Relaxed structures from a DFT study of the ligand transfer F* + AlCl(CH3)2 → CH3* + AlFCl(CH3), which hands CH3 to the added Zn atom (originally bonded to 5 F) on ZnF2(110) with one added ZnF2 unit

They can include metastable forms and reference structures, such as a clean host or a free molecule. Learned potentials proposed many of the starting structures, and made any amorphous part.

A slab (AlC2ClF98H6Zn49), relaxed in r2SCAN+rVV10 with the first 40 atoms held:
157
Lattice="13.2354 0 0 6.6177 12.4841 0 0 0 25" pbc="T T F"
F 0.038 0 6
F 6.654 0 6
F 6.655 3.121 6
F 13.273 3.121 6
F 6.655 6.242 6
F 13.272 6.242 6
F 6.656 9.364 6
F 13.272 9.363 6
F 4.474 1.561 6.997
F 11.092 1.561 6.997
F 4.474 4.682 6.997
F 11.091 4.682 6.997
F 4.474 7.803 6.997
F 11.091 7.803 6.997
F 11.091 10.924 6.997
F 17.709 10.924 6.997
Zn 6.56 1.561 7.133
Zn 13.178 1.561 7.133
Zn 6.56 4.682 7.133
Zn 13.178 4.682 7.133
Zn 6.56 7.803 7.133
Zn 13.178 7.803 7.133
Zn 6.56 10.924 7.133
Zn 13.178 10.924 7.133
F 2.024 1.561 7.246
F 8.642 1.561 7.245
F 8.642 4.682 7.246
F 15.259 4.682 7.246
F 8.642 7.803 7.246
F 15.259 7.803 7.245
F 8.642 10.924 7.246
F 15.259 10.924 7.246
Zn 3.267 0 7.311
Zn 9.885 0 7.311
Zn 3.267 3.121 7.311
Zn 9.884 3.121 7.311
Zn 9.884 6.242 7.311
Zn 16.502 6.242 7.311
Zn 9.884 9.363 7.311
Zn 16.502 9.363 7.311
F 13.082 6.255 8.539
F 13.077 9.353 8.548
F 6.465 3.118 8.56
F 13.079 3.126 8.553
F 6.471 6.243 8.559
F 6.462 9.363 8.558
F 13.093 12.478 8.565
F 19.708 12.483 8.557
F 9.991 0.029 9.275
F 3.393 3.117 9.262
F 10.003 3.112 9.279
F 3.362 6.25 9.265
F 10.025 6.248 9.268
F 10.029 9.363 9.278
F 16.602 9.364 9.265
F 10.006 12.458 9.269
F 1.317 1.557 10.436
F 14.555 4.673 10.42
F 14.548 10.921 10.45
Zn 3.301 1.556 10.542
F 7.932 1.567 10.481
F 7.926 4.669 10.479
Zn 13.223 6.223 10.497
F 7.926 7.819 10.483
F 14.539 7.814 10.505
Zn 13.216 9.386 10.521
F 7.933 10.913 10.478
Zn 16.535 10.938 10.542
Zn 6.619 0.013 10.577
Zn 9.92 1.575 10.629
Zn 6.599 3.12 10.567
Zn 13.223 3.105 10.55
Zn 9.92 4.64 10.594
Zn 3.301 4.678 10.551
F 5.277 4.682 10.635
Zn 6.615 6.242 10.555
F 5.277 7.801 10.635
Zn 9.923 7.831 10.592
Zn 16.537 7.808 10.554
Zn 6.596 9.367 10.562
Zn 9.922 10.913 10.611
F 18.513 10.935 10.632
Zn 6.615 12.478 10.561
F 11.911 1.549 10.662
F 5.284 1.552 10.651
F 11.922 4.675 10.653
F 11.943 7.805 10.727
F 11.922 10.934 10.672
F 9.837 6.236 11.783
F 3.218 0.031 11.85
F 3.215 3.128 11.86
F 9.881 3.093 11.936
F 16.463 6.244 11.856
F 9.911 9.389 11.915
F 16.464 9.367 11.859
F 16.434 12.451 11.878
F 13.396 3.095 12.547
F 6.617 6.228 12.548
F 13.473 6.161 12.508
F 0.106 0.002 12.565
F 6.763 0.008 12.59
F 6.641 3.089 12.567
F 6.597 9.4 12.558
F 13.409 9.445 12.57
Zn 13.349 7.781 13.633
F 11.24 4.741 13.701
Zn 9.828 6.223 13.72
F 8.666 7.848 13.738
Zn 3.354 0.019 13.803
Zn 3.304 3.126 13.811
Zn 3.358 6.234 13.798
F 11.275 7.718 13.766
Zn 16.603 9.369 13.802
F 11.244 10.971 13.829
Zn 16.531 12.479 13.83
F 11.212 1.525 13.895
F 8.677 4.61 13.876
Zn 13.239 4.662 13.926
Zn 6.667 1.544 14.021
F 4.577 1.572 13.951
Zn 13.268 1.553 13.995
Zn 10.02 3.138 14.02
F 4.55 4.663 13.967
Zn 6.646 4.653 13.974
F 4.559 7.797 13.99
Zn 6.661 7.802 13.97
Zn 9.929 9.385 13.969
Zn 6.661 10.935 13.998
Zn 13.244 10.908 14.028
F 17.78 10.946 13.973
F 8.738 1.528 14.145
F 2.116 1.58 14.113
F 15.321 4.731 14.127
F 15.336 7.801 14.057
F 8.728 11.002 14.052
F 15.308 10.853 14.164
F 13.202 0.006 15.148
F 13.25 3.157 15.114
F 6.645 6.229 15.109
F 13.067 6.367 15.081
F 6.612 9.36 15.12
F 6.599 3.109 15.151
F 13.073 9.107 15.171
F 13.211 12.439 15.175
F 9.798 6.431 15.714
F 10.401 9.105 15.84
Zn 11.728 7.748 15.996
Cl 10.435 3.552 16.459
Al 10.202 5.63 17.189
H 12.954 7.06 17.554
C 11.976 6.592 17.754
H 12.342 5.563 17.91
H 7.983 5.333 18.328
C 8.944 5.752 18.638
H 11.654 6.995 18.716
H 8.772 6.791 18.931
H 9.263 5.205 19.528

A slab (CF97H3Zn49), relaxed in r2SCAN+rVV10 with the first 40 atoms held:
150
Lattice="13.2354 0 0 6.6177 12.4841 0 0 0 25" pbc="T T F"
F 0.038 0 6
F 6.654 0 6
F 6.655 3.121 6
F 13.273 3.121 6
F 6.655 6.242 6
F 13.272 6.242 6
F 6.656 9.364 6
F 13.272 9.363 6
F 4.474 1.561 6.997
F 11.092 1.561 6.997
F 4.474 4.682 6.997
F 11.091 4.682 6.997
F 4.474 7.803 6.997
F 11.091 7.803 6.997
F 11.091 10.924 6.997
F 17.709 10.924 6.997
Zn 6.56 1.561 7.133
Zn 13.178 1.561 7.133
Zn 6.56 4.682 7.133
Zn 13.178 4.682 7.133
Zn 6.56 7.803 7.133
Zn 13.178 7.803 7.133
Zn 6.56 10.924 7.133
Zn 13.178 10.924 7.133
F 2.024 1.561 7.246
F 8.642 1.561 7.245
F 8.642 4.682 7.246
F 15.259 4.682 7.246
F 8.642 7.803 7.246
F 15.259 7.803 7.245
F 8.642 10.924 7.246
F 15.259 10.924 7.246
Zn 3.267 0 7.311
Zn 9.885 0 7.311
Zn 3.267 3.121 7.311
Zn 9.884 3.121 7.311
Zn 9.884 6.242 7.311
Zn 16.502 6.242 7.311
Zn 9.884 9.363 7.311
Zn 16.502 9.363 7.311
F 13.075 0.002 8.558
F 6.462 3.122 8.56
F 13.082 3.126 8.557
F 6.461 6.242 8.562
F 13.079 6.244 8.556
F 6.461 9.362 8.56
F 13.08 9.357 8.553
F 13.075 12.482 8.559
F 3.414 0.005 9.26
F 3.401 3.12 9.266
F 10.029 3.149 9.267
F 3.396 6.243 9.265
F 10.03 6.242 9.285
F 10.034 9.333 9.266
F 16.634 9.363 9.265
F 16.649 12.482 9.261
F 1.328 1.554 10.425
F 7.936 1.556 10.424
F 14.558 4.684 10.446
F 7.937 10.928 10.422
F 14.563 10.93 10.42
Zn 9.927 1.564 10.532
Zn 13.239 3.112 10.547
F 7.942 4.687 10.458
Zn 13.234 6.239 10.542
F 7.943 7.797 10.458
F 14.556 7.8 10.457
Zn 13.238 9.375 10.536
Zn 9.927 10.921 10.526
Zn 6.618 0.003 10.565
Zn 3.312 1.561 10.563
Zn 6.625 3.123 10.56
Zn 3.313 4.68 10.555
Zn 9.93 4.702 10.619
Zn 6.619 6.242 10.564
Zn 9.931 7.779 10.616
Zn 16.548 7.804 10.556
Zn 6.625 9.361 10.559
Zn 16.548 10.924 10.56
Zn 6.618 12.482 10.561
F 5.296 1.561 10.68
F 11.917 1.558 10.673
F 5.294 4.678 10.67
F 11.929 4.682 10.699
F 5.295 7.806 10.671
F 11.933 7.803 10.709
F 11.918 10.926 10.67
F 18.531 10.923 10.677
F 9.826 0.001 11.847
F 9.816 3.089 11.833
F 9.819 9.395 11.826
F 9.831 12.48 11.845
F 3.21 3.126 11.859
F 9.851 6.243 11.937
F 16.458 6.242 11.853
F 16.448 9.361 11.858
F 13.439 3.078 12.543
F 13.445 9.423 12.537
F 0.161 0.001 12.564
F 6.756 3.108 12.559
F 6.726 6.24 12.563
F 13.437 6.231 12.571
F 6.754 9.375 12.558
F 13.395 12.48 12.57
F 11.271 4.608 13.724
F 11.274 7.881 13.73
Zn 3.352 0.006 13.796
Zn 3.348 3.126 13.811
Zn 9.979 3.106 13.785
Zn 3.374 6.24 13.8
Zn 13.309 7.84 13.833
Zn 9.973 9.378 13.775
Zn 16.597 9.36 13.808
Zn 16.58 12.477 13.798
F 11.222 1.546 13.884
F 4.593 1.558 13.875
Zn 13.287 4.648 13.905
F 4.587 4.673 13.909
F 4.59 7.805 13.91
F 11.225 10.933 13.89
F 17.828 10.93 13.874
Zn 6.678 1.557 13.988
Zn 13.296 1.554 14.001
Zn 6.701 4.675 13.992
Zn 10.005 6.238 13.97
Zn 6.701 7.804 13.989
F 8.759 7.859 14.047
Zn 6.679 10.924 13.987
Zn 13.295 10.922 14.02
F 8.763 1.541 14.121
F 2.146 1.572 14.14
F 8.76 4.624 14.058
F 15.357 4.705 14.123
F 15.363 7.788 14.106
F 8.765 10.942 14.116
F 15.378 10.902 14.151
F 6.571 3.112 15.125
F 13.216 3.146 15.119
F 6.607 6.24 15.119
F 13.136 6.271 15.128
F 13.188 9.303 15.115
F 6.572 9.367 15.123
F 13.21 12.481 15.141
F 19.83 12.482 15.134
F 10.456 6.281 15.854
Zn 12.006 6.812 16.752
H 13.562 8.286 17.994
C 12.851 7.52 18.305
H 13.387 6.733 18.836
H 12.122 7.966 18.98

A slab (AlC2ClF98H6Zn49), relaxed in r2SCAN+rVV10 with the first 40 atoms held:
157
Lattice="13.2354 0 0 6.6177 12.4841 0 0 0 25" pbc="T T F"
F 0.038 0 6
F 6.654 0 6
F 6.655 3.121 6
F 13.273 3.121 6
F 6.655 6.242 6
F 13.272 6.242 6
F 6.656 9.364 6
F 13.272 9.363 6
F 4.474 1.561 6.997
F 11.092 1.561 6.997
F 4.474 4.682 6.997
F 11.091 4.682 6.997
F 4.474 7.803 6.997
F 11.091 7.803 6.997
F 11.091 10.924 6.997
F 17.709 10.924 6.997
Zn 6.56 1.561 7.133
Zn 13.178 1.561 7.133
Zn 6.56 4.682 7.133
Zn 13.178 4.682 7.133
Zn 6.56 7.803 7.133
Zn 13.178 7.803 7.133
Zn 6.56 10.924 7.133
Zn 13.178 10.924 7.133
F 2.024 1.561 7.246
F 8.642 1.561 7.245
F 8.642 4.682 7.246
F 15.259 4.682 7.246
F 8.642 7.803 7.246
F 15.259 7.803 7.245
F 8.642 10.924 7.246
F 15.259 10.924 7.246
Zn 3.267 0 7.311
Zn 9.885 0 7.311
Zn 3.267 3.121 7.311
Zn 9.884 3.121 7.311
Zn 9.884 6.242 7.311
Zn 16.502 6.242 7.311
Zn 9.884 9.363 7.311
Zn 16.502 9.363 7.311
F 13.08 6.254 8.544
F 13.081 9.352 8.546
F 13.085 0.001 8.558
F 6.469 3.12 8.558
F 13.086 3.127 8.555
F 6.467 6.244 8.561
F 6.468 9.361 8.561
F 13.086 12.48 8.559
F 10.008 0.003 9.264
F 3.394 3.119 9.261
F 10.006 3.136 9.264
F 3.364 6.25 9.266
F 10.02 6.277 9.285
F 10.016 9.335 9.289
F 16.599 9.358 9.268
F 10.007 12.462 9.264
F 1.317 1.559 10.443
F 7.935 1.562 10.45
F 14.553 4.676 10.439
F 14.554 10.93 10.441
Zn 3.307 1.557 10.539
F 7.93 4.688 10.463
Zn 13.217 6.221 10.506
F 7.931 7.802 10.507
F 14.535 7.804 10.517
Zn 13.218 9.387 10.512
F 7.928 10.919 10.473
Zn 6.611 0.011 10.566
Zn 9.922 1.564 10.55
Zn 6.616 3.125 10.563
Zn 13.231 3.108 10.559
Zn 3.306 4.678 10.551
F 5.286 4.674 10.643
Zn 9.918 4.7 10.569
F 11.916 4.668 10.647
Zn 6.606 6.244 10.564
F 5.278 7.801 10.642
Zn 16.533 7.806 10.569
Zn 6.604 9.361 10.564
Zn 9.916 10.9 10.592
Zn 16.541 10.928 10.558
F 18.519 10.931 10.641
Zn 19.848 12.482 10.562
F 5.294 1.565 10.661
F 11.907 1.561 10.655
Zn 9.92 7.809 10.674
F 11.936 7.805 10.732
F 11.914 10.935 10.653
F 3.235 0.025 11.831
F 9.846 3.107 11.84
F 3.216 3.124 11.854
F 9.87 6.203 11.9
F 16.479 6.231 11.853
F 9.867 9.395 11.926
F 16.482 9.375 11.864
F 16.452 12.482 11.863
F 13.374 6.138 12.524
F 13.384 9.471 12.533
F 0.084 0.022 12.562
F 6.77 0.017 12.573
F 6.728 3.112 12.566
F 13.385 3.098 12.569
F 6.642 6.222 12.564
F 6.632 9.373 12.559
Zn 13.226 7.804 13.608
F 11.246 7.813 13.707
Zn 3.363 0.014 13.782
Zn 3.343 3.126 13.805
Zn 9.979 3.109 13.791
Zn 3.35 6.242 13.805
Zn 16.58 9.358 13.823
Zn 16.568 12.477 13.815
F 4.596 1.564 13.907
F 11.209 1.558 13.923
F 11.257 4.646 13.862
F 4.571 4.673 13.942
Zn 9.955 6.229 13.917
F 8.695 7.785 13.876
F 15.296 7.798 13.888
F 17.797 10.932 13.947
F 11.25 10.959 13.85
Zn 6.672 1.554 14.004
Zn 13.29 1.565 14.01
F 8.742 4.613 14.046
Zn 6.676 4.672 13.995
Zn 13.282 4.661 13.978
F 4.546 7.798 14.011
Zn 6.665 7.801 13.985
Zn 9.935 9.369 13.972
Zn 6.664 10.934 13.985
Zn 13.271 10.93 14.006
F 8.718 11.008 13.956
F 8.752 1.539 14.117
F 2.138 1.583 14.115
F 15.347 4.709 14.123
F 15.338 10.891 14.145
F 13.205 0.007 15.14
F 6.581 3.111 15.139
F 6.625 6.238 15.131
F 13.287 6.389 15.096
F 13.257 9.187 15.117
F 6.618 9.369 15.119
F 13.24 3.148 15.157
F 13.229 12.462 15.158
F 10.242 6.378 15.9
Cl 9.975 9.457 16.337
Zn 13.995 7.761 16.457
H 16.453 7.101 16.645
H 16.262 8.861 16.586
C 15.837 7.936 16.993
Al 10.509 7.485 17.188
F 12.226 7.59 17.331
H 15.953 7.988 18.076
H 8.521 6.995 18.666
C 9.6 7.066 18.827
H 9.932 6.111 19.24
H 9.766 7.828 19.592

A slab (AlC2ClF98H6Zn49), relaxed in r2SCAN+rVV10 with the first 40 atoms held:
157
Lattice="13.2354 0 0 6.6177 12.4841 0 0 0 25" pbc="T T F"
F 0.038 0 6
F 6.654 0 6
F 6.655 3.121 6
F 13.273 3.121 6
F 6.655 6.242 6
F 13.272 6.242 6
F 6.656 9.364 6
F 13.272 9.363 6
F 4.474 1.561 6.997
F 11.092 1.561 6.997
F 4.474 4.682 6.997
F 11.091 4.682 6.997
F 4.474 7.803 6.997
F 11.091 7.803 6.997
F 11.091 10.924 6.997
F 17.709 10.924 6.997
Zn 6.56 1.561 7.133
Zn 13.178 1.561 7.133
Zn 6.56 4.682 7.133
Zn 13.178 4.682 7.133
Zn 6.56 7.803 7.133
Zn 13.178 7.803 7.133
Zn 6.56 10.924 7.133
Zn 13.178 10.924 7.133
F 2.024 1.561 7.246
F 8.642 1.561 7.245
F 8.642 4.682 7.246
F 15.259 4.682 7.246
F 8.642 7.803 7.246
F 15.259 7.803 7.245
F 8.642 10.924 7.246
F 15.259 10.924 7.246
Zn 3.267 0 7.311
Zn 9.885 0 7.311
Zn 3.267 3.121 7.311
Zn 9.884 3.121 7.311
Zn 9.884 6.242 7.311
Zn 16.502 6.242 7.311
Zn 9.884 9.363 7.311
Zn 16.502 9.363 7.311
F 13.08 6.254 8.546
F 13.08 9.352 8.544
F 13.086 0.001 8.558
F 6.468 3.12 8.558
F 13.086 3.126 8.559
F 6.467 6.244 8.561
F 6.467 9.361 8.561
F 13.086 12.479 8.555
F 10.011 0.003 9.261
F 3.39 3.118 9.264
F 10.007 3.144 9.264
F 3.363 6.248 9.268
F 10.016 6.271 9.289
F 10.02 9.329 9.285
F 16.599 9.355 9.266
F 10.006 12.47 9.264
F 1.317 1.56 10.449
F 7.934 1.562 10.443
F 14.554 4.676 10.44
F 14.553 10.929 10.438
Zn 3.304 1.558 10.55
Zn 9.924 1.565 10.538
F 7.928 4.687 10.472
Zn 13.218 6.218 10.513
F 7.932 7.803 10.506
F 14.534 7.801 10.516
Zn 13.217 9.385 10.507
F 7.93 10.918 10.463
Zn 6.613 0.013 10.56
Zn 6.612 3.123 10.562
Zn 13.229 3.11 10.566
Zn 3.305 4.678 10.558
F 5.283 4.674 10.64
Zn 9.916 4.705 10.591
Zn 6.604 6.244 10.563
F 5.278 7.805 10.641
Zn 16.532 7.8 10.57
Zn 6.605 9.362 10.564
Zn 9.918 10.906 10.569
F 11.915 10.938 10.646
Zn 16.541 10.927 10.551
F 18.521 10.932 10.642
Zn 6.616 12.481 10.563
F 5.289 1.561 10.655
F 11.911 1.557 10.66
F 11.914 4.67 10.653
Zn 9.92 7.797 10.674
F 11.936 7.801 10.732
F 3.228 0.014 11.84
F 9.852 3.097 11.831
F 3.216 3.124 11.863
F 9.866 6.211 11.925
F 16.481 6.231 11.864
F 9.87 9.403 11.9
F 16.479 9.375 11.853
F 16.451 12.482 11.854
F 13.385 6.134 12.533
F 13.374 9.467 12.525
F 0.11 0.01 12.566
F 6.768 0.024 12.569
F 6.702 3.1 12.562
F 13.388 3.105 12.574
F 6.632 6.232 12.559
F 6.642 9.383 12.563
Zn 13.226 7.802 13.609
F 11.246 7.792 13.707
Zn 3.361 0.013 13.79
Zn 3.332 3.129 13.814
Zn 9.981 3.108 13.781
Zn 3.344 6.248 13.822
Zn 16.585 9.364 13.805
Zn 16.578 12.48 13.804
F 4.591 1.564 13.923
F 11.214 1.558 13.906
F 11.25 4.647 13.851
F 4.561 4.674 13.946
F 8.694 7.82 13.875
F 15.296 7.809 13.889
Zn 9.955 9.377 13.916
F 17.806 10.933 13.941
F 11.256 10.961 13.86
Zn 6.672 1.557 14.011
Zn 13.29 1.568 14.004
F 8.718 4.597 13.956
Zn 6.663 4.671 13.984
Zn 13.271 4.676 14.007
Zn 9.934 6.237 13.971
F 4.546 7.807 14.01
Zn 6.664 7.805 13.984
Zn 6.675 10.934 13.995
Zn 13.281 10.945 13.978
F 8.742 10.993 14.045
F 8.755 1.538 14.115
F 2.134 1.583 14.118
F 15.338 4.716 14.146
F 15.347 10.897 14.124
F 13.199 0.012 15.139
F 6.587 3.115 15.14
F 6.616 6.237 15.118
F 13.258 6.42 15.118
F 13.282 9.218 15.097
F 6.623 9.368 15.13
F 13.228 3.145 15.159
F 13.241 12.458 15.157
F 10.241 9.227 15.898
Cl 9.974 6.15 16.336
Zn 13.995 7.85 16.457
H 16.261 6.75 16.605
H 16.451 8.511 16.627
C 15.837 7.683 16.993
Al 10.509 8.122 17.187
F 12.226 8.016 17.331
H 15.956 7.654 18.077
H 8.523 8.575 18.682
C 9.605 8.547 18.827
H 9.91 9.524 19.208
H 9.811 7.813 19.609

A slab (CF97H3Zn49), relaxed in r2SCAN+rVV10 with the first 40 atoms held:
150
Lattice="13.2354 0 0 6.6177 12.4841 0 0 0 25" pbc="T T F"
F 0.038 0 6
F 6.654 0 6
F 6.655 3.121 6
F 13.273 3.121 6
F 6.655 6.242 6
F 13.272 6.242 6
F 6.656 9.364 6
F 13.272 9.363 6
F 4.474 1.561 6.997
F 11.092 1.561 6.997
F 4.474 4.682 6.997
F 11.091 4.682 6.997
F 4.474 7.803 6.997
F 11.091 7.803 6.997
F 11.091 10.924 6.997
F 17.709 10.924 6.997
Zn 6.56 1.561 7.133
Zn 13.178 1.561 7.133
Zn 6.56 4.682 7.133
Zn 13.178 4.682 7.133
Zn 6.56 7.803 7.133
Zn 13.178 7.803 7.133
Zn 6.56 10.924 7.133
Zn 13.178 10.924 7.133
F 2.024 1.561 7.246
F 8.642 1.561 7.245
F 8.642 4.682 7.246
F 15.259 4.682 7.246
F 8.642 7.803 7.246
F 15.259 7.803 7.245
F 8.642 10.924 7.246
F 15.259 10.924 7.246
Zn 3.267 0 7.311
Zn 9.885 0 7.311
Zn 3.267 3.121 7.311
Zn 9.884 3.121 7.311
Zn 9.884 6.242 7.311
Zn 16.502 6.242 7.311
Zn 9.884 9.363 7.311
Zn 16.502 9.363 7.311
F 13.075 0.003 8.557
F 6.462 3.122 8.56
F 13.081 3.126 8.556
F 6.461 6.242 8.562
F 13.079 6.244 8.555
F 6.462 9.362 8.559
F 13.08 9.358 8.552
F 13.075 12.482 8.559
F 3.415 0.005 9.26
F 10.032 -0.001 9.261
F 3.402 3.12 9.266
F 10.03 3.149 9.267
F 3.397 6.243 9.265
F 10.031 6.242 9.285
F 10.036 9.333 9.265
F 16.634 9.363 9.265
F 1.328 1.555 10.425
F 7.937 1.556 10.425
F 14.559 4.684 10.445
F 7.937 10.928 10.42
F 14.563 10.931 10.419
Zn 9.927 1.565 10.533
Zn 13.239 3.112 10.547
F 7.943 4.687 10.456
Zn 13.235 6.239 10.541
F 7.943 7.797 10.456
F 14.556 7.801 10.455
Zn 13.24 9.375 10.535
Zn 9.928 10.921 10.525
Zn 6.619 0.004 10.565
Zn 3.313 1.561 10.564
Zn 6.625 3.123 10.56
Zn 3.313 4.68 10.555
Zn 9.931 4.702 10.619
Zn 6.62 6.242 10.564
Zn 9.932 7.779 10.617
Zn 16.549 7.804 10.556
Zn 6.626 9.362 10.558
Zn 16.548 10.925 10.56
Zn 6.618 12.482 10.561
F 5.297 1.561 10.681
F 11.918 1.558 10.673
F 5.295 4.678 10.67
F 11.93 4.682 10.699
F 5.295 7.806 10.67
F 11.934 7.804 10.71
F 11.919 10.926 10.671
F 18.532 10.923 10.677
F 9.826 0.001 11.847
F 9.817 3.09 11.834
F 9.817 9.395 11.825
F 9.831 12.48 11.844
F 3.211 3.126 11.859
F 9.85 6.242 11.937
F 16.458 6.242 11.853
F 16.449 9.361 11.858
F 13.438 3.078 12.544
F 13.448 9.425 12.536
F 0.162 0 12.563
F 6.757 3.11 12.559
F 6.727 6.24 12.562
F 13.44 6.231 12.569
F 6.755 9.376 12.556
F 13.396 12.481 12.571
F 11.272 4.61 13.727
F 11.276 7.88 13.722
Zn 3.351 0.007 13.795
Zn 3.35 3.126 13.811
Zn 9.979 3.106 13.786
Zn 3.374 6.24 13.8
Zn 13.311 7.84 13.829
Zn 9.975 9.378 13.774
Zn 16.599 9.359 13.808
Zn 16.58 12.477 13.799
F 11.223 1.547 13.884
F 4.595 1.557 13.874
Zn 13.288 4.647 13.906
F 4.588 4.673 13.908
F 4.592 7.805 13.907
F 11.226 10.934 13.886
F 17.829 10.931 13.872
Zn 6.679 1.555 13.989
Zn 13.296 1.555 14.002
Zn 6.702 4.674 13.992
Zn 10.007 6.239 13.972
Zn 6.703 7.804 13.988
F 8.761 7.861 14.047
Zn 6.68 10.924 13.985
Zn 13.295 10.921 14.02
F 8.763 1.541 14.122
F 2.147 1.573 14.138
F 8.762 4.624 14.062
F 15.358 4.705 14.122
F 15.363 7.789 14.106
F 8.767 10.942 14.116
F 15.379 10.901 14.152
F 6.571 3.111 15.124
F 13.217 3.146 15.12
F 6.609 6.24 15.118
F 13.139 6.272 15.125
F 13.182 9.301 15.114
F 6.572 9.367 15.121
F 13.211 12.479 15.142
F 19.831 12.482 15.133
F 10.461 6.296 15.854
Zn 12.013 6.832 16.747
H 13.328 8.506 18.009
C 12.872 7.555 18.287
H 13.654 6.876 18.629
H 12.165 7.719 19.098
